Computed values

harmonic transition-state theory on rev-vdW-DF2 gives the reaction CH3CH* → CH3* + CH* on Mo(110) (remark: this method missed its lab check on barriers) a base-10 logarithm of the forward reaction rate constant in s⁻¹ at 200 °C of 3.5, a base-10 logarithm of the forward reaction rate constant in s⁻¹ at 300 °C of 5.3, a base-10 logarithm of the forward reaction rate constant in s⁻¹ at 400 °C of 6.6 and a 300 °C reverse rate constant per site at unit coverages, log10(k/s⁻¹) of -2.7.
harmonic transition-state theory on RPBE//rev-vdW-DF2 gives the bond-breaking step RhCl(CO)2* → Rh(CO)2* + chlorine adatom on rhodium (111) with a preadsorbed NH density of 4.0 nm⁻² (1.01 nm² cell) (remark: may be too fast, as any rise to the separated fragments isn't counted) a base-10 logarithm of the forward reaction rate constant in s⁻¹ at 200 °C of 8.9, a base-10 logarithm of the forward reaction rate constant in s⁻¹ at 300 °C of 9.7, a base-10 logarithm of the forward reaction rate constant in s⁻¹ at 400 °C of 10.2 and a log₁₀ of the reaction probability per gas-surface collision at 300 °C, without blocking by the layer of 0.0.
harmonic transition-state theory on r2SCAN+rVV10//rev-vdW-DF2 predicts that CH2OH* → CH2* + OH* on Si/Ti-terminated Ti5Si3(0001) (remark: the same calculation in rev-vdW-DF2 missed its lab check on barriers; run without spin, with rev-vdW-DF2's change with spin added; the program warned about an electronic state) has a base-10 logarithm of the forward reaction rate constant in s⁻¹ at 200 °C of 11.8, a base-10 logarithm of the forward reaction rate constant in s⁻¹ at 300 °C of 12.0, a base-10 logarithm of the forward reaction rate constant in s⁻¹ at 400 °C of 12.2 and a 300 °C reverse rate constant per site at unit coverages, log10(k/s⁻¹) of -8.7.
harmonic transition-state theory on RPBE//rev-vdW-DF2 predicts that the reaction CH3CH2CH2CH2* → CH3CH2CHCH2* + H* on Ru(10-15) has a base-10 logarithm of the forward reaction rate constant in s⁻¹ at 200 °C of 12.8, a base-10 logarithm of the forward reaction rate constant in s⁻¹ at 300 °C of 12.9, a base-10 logarithm of the forward reaction rate constant in s⁻¹ at 400 °C of 13.0 and a 300 °C reverse rate constant per site at unit coverages, log10(k/s⁻¹) of 7.9.
harmonic transition-state theory on r2SCAN+rVV10//rev-vdW-DF2 predicts that splitting off of C from adsorbed CNH, leaving adsorbed NH, on Si-terminated tetragonal MoSi2(112) (remark: the same calculation in rev-vdW-DF2 missed its lab check on barriers; the barrier may be too low, as DFT didn't follow the whole path) has a base-10 logarithm of the forward reaction rate constant in s⁻¹ at 200 °C of 3.2, a base-10 logarithm of the forward reaction rate constant in s⁻¹ at 300 °C of 5.0 and a base-10 logarithm of the forward reaction rate constant in s⁻¹ at 400 °C of 6.3.
harmonic transition-state theory on optB88-vdW//rev-vdW-DF2 predicts that CH3C(N)NCH(CH)CH2* → CH3C(N)N* + CH2CHCH* on Al/Co-terminated CoAl(110) (remark: the same calculation in rev-vdW-DF2 missed its lab check on barriers) has a base-10 logarithm of the forward reaction rate constant in s⁻¹ at 200 °C of 7.6, a base-10 logarithm of the forward reaction rate constant in s⁻¹ at 300 °C of 8.6, a base-10 logarithm of the forward reaction rate constant in s⁻¹ at 400 °C of 9.3 and a 300 °C reverse rate constant per site at unit coverages, log10(k/s⁻¹) of 3.7.
harmonic transition-state theory on rev-vdW-DF2 gives the elementary step cyclo[CH2CH2CH2CH2CH]* → cyclo[CH2CH2CH2CHCH]* + H* on the Co(0001) surface (remark: this method missed its lab check on barriers) a base-10 logarithm of the forward reaction rate constant in s⁻¹ at 200 °C of 12.5, a base-10 logarithm of the forward reaction rate constant in s⁻¹ at 300 °C of 12.6, a base-10 logarithm of the forward reaction rate constant in s⁻¹ at 400 °C of 12.7 and a 300 °C reverse rate constant per site at unit coverages, log10(k/s⁻¹) of 8.3.
harmonic transition-state theory on r2SCAN+rVV10//rev-vdW-DF2 predicts that the reaction CHOH* → COH* + H* on N-terminated ε-TaN(10-11) (remark: the same calculation in rev-vdW-DF2 missed its lab check on barriers) has a base-10 logarithm of the forward reaction rate constant in s⁻¹ at 200 °C of 6.5, a base-10 logarithm of the forward reaction rate constant in s⁻¹ at 300 °C of 7.8, a base-10 logarithm of the forward reaction rate constant in s⁻¹ at 400 °C of 8.6 and a 300 °C reverse rate constant per site at unit coverages, log10(k/s⁻¹) of 2.9.
harmonic transition-state theory on RPBE//rev-vdW-DF2 gives the reaction (EtCp)* → cyclo[C(CHCH3)CHCHCHCH]* + H* on Al/Ni-terminated NiAl(110) a base-10 logarithm of the forward reaction rate constant in s⁻¹ at 200 °C of 4.4, a base-10 logarithm of the forward reaction rate constant in s⁻¹ at 300 °C of 5.9, a base-10 logarithm of the forward reaction rate constant in s⁻¹ at 400 °C of 6.9 and a 300 °C reverse rate constant per site at unit coverages, log10(k/s⁻¹) of 8.9.
harmonic transition-state theory on rev-vdW-DF2 gives CH3CH2CHCH2* -> CH3CH2CHCH* + H* on PtSi(011) with Si termination, in the b < a < c setting (remark: this method missed its lab check on barriers) a base-10 logarithm of the forward reaction rate constant in s⁻¹ at 200 °C of -2.5, a base-10 logarithm of the forward reaction rate constant in s⁻¹ at 300 °C of 0.2, a base-10 logarithm of the forward reaction rate constant in s⁻¹ at 400 °C of 2.2, a 300 °C reverse rate constant per site at unit coverages, log10(k/s⁻¹) of 0.8 and a log10 of the probability of reaction per surface impingement from the gas at 300 °C of -2.5.
harmonic transition-state theory on optB88-vdW//rev-vdW-DF2 predicts that the formation of MoN* and HCl* from Mo(HCl)N* on the Mo/N-terminated (001) facet of β-phase Mo2N (remark: the same calculation in rev-vdW-DF2 missed its lab check on barriers) has a base-10 logarithm of the forward reaction rate constant in s⁻¹ at 200 °C of 9.3, a base-10 logarithm of the forward reaction rate constant in s⁻¹ at 300 °C of 9.9, a base-10 logarithm of the forward reaction rate constant in s⁻¹ at 400 °C of 10.3 and a 300 °C reverse rate constant per site at unit coverages, log10(k/s⁻¹) of 11.3.
harmonic transition-state theory on RPBE//rev-vdW-DF2 gives the formation of Ti(N(CH3)2)2Cl* and AlH3Cl* from Ti(N(CH3)2)2Cl2* and AlH3* on the Al termination of γ-TiAl(110) (remark: further bonds break past the saddle) a log10(kf/s⁻¹) at 200 °C, per site at unit coverages of 2.3, a log10(kf/s⁻¹) at 300 °C, per site at unit coverages of 4.1 and a log10(kf/s⁻¹) at 400 °C, per site at unit coverages of 5.4.
harmonic transition-state theory on r2SCAN+rVV10//rev-vdW-DF2 gives the reaction B2* → 2 B* on Si-terminated TaSi2(10-12) (remark: the same calculation in rev-vdW-DF2 missed its lab check on barriers; the surface itself rearranges; a lower path, on which other bonds change too, may exist) a base-10 logarithm of the forward reaction rate constant in s⁻¹ at 200 °C of 2.8, a base-10 logarithm of the forward reaction rate constant in s⁻¹ at 300 °C of 4.6, a base-10 logarithm of the forward reaction rate constant in s⁻¹ at 400 °C of 5.8 and a 300 °C reverse rate constant per site at unit coverages, log10(k/s⁻¹) of 1.9.
harmonic transition-state theory on optB88-vdW//rev-vdW-DF2 predicts that CCCCC(a) → CCCC(a) + C(a), Al3Ta(110), Al termination (remark: the same calculation in rev-vdW-DF2 missed its lab check on barriers) has a base-10 logarithm of the forward reaction rate constant in s⁻¹ at 200 °C of -0.3, a base-10 logarithm of the forward reaction rate constant in s⁻¹ at 300 °C of 1.9, a base-10 logarithm of the forward reaction rate constant in s⁻¹ at 400 °C of 3.5 and a 300 °C reverse rate constant per site at unit coverages, log10(k/s⁻¹) of 8.4.
harmonic transition-state theory on rev-vdW-DF2 gives the reaction SiH3SiH* → SiH3* + SiH* on Si/Ti-terminated C54-TiSi2(131) (axes a < b < c) (remark: this method missed its lab check on barriers; an adsorbate has partly split) a base-10 logarithm of the forward reaction rate constant in s⁻¹ at 200 °C of 11.8, a base-10 logarithm of the forward reaction rate constant in s⁻¹ at 300 °C of 12.0 and a base-10 logarithm of the forward reaction rate constant in s⁻¹ at 400 °C of 12.1.
harmonic transition-state theory on optB88-vdW//rev-vdW-DF2 gives Nb(CH3)3Cl2* → Nb(CH3)2Cl2* + CH3* on Si-terminated NbSi2(10-12) (remark: the same calculation in rev-vdW-DF2 missed its lab check on barriers) a base-10 logarithm of the forward reaction rate constant in s⁻¹ at 200 °C of 11.4, a base-10 logarithm of the forward reaction rate constant in s⁻¹ at 300 °C of 11.7, a base-10 logarithm of the forward reaction rate constant in s⁻¹ at 400 °C of 11.9 and a log10 of the probability of reaction per surface impingement from the gas at 300 °C of 0.0.